formula; space group; method; result
tetragonal CuMg₄Zn; I422; DFT-LDA; formation energy per atom -0.10 eV atom⁻¹
orthorhombic Ru₃Ta₂W; Amm2; HSE06 hybrid DFT; calculated Eg 0.00 eV